First-principles data

α-cristobalite SiO2(101) with 4.9 single silanols per nm², band of the Si-O stretch of OH bonded to Hf and Si (mixed with the motion of the slab's own bonds; bend of OH bonded to Si; 2 modes per cell) at the reacting site after the step O-HfCl3* + N2H4 → O-HfCl2(NHNH2)* + HCl (earlier: HfCl4 binds at O-H and loses Cl as HCl), 1.6 nm² cell
functional: r2SCAN+rVV10
remark: not checked against measurements; the product may have lower forms; less sure, as it couples to atoms that were held
out-of-plane IR intensity per cell: 47 km/mol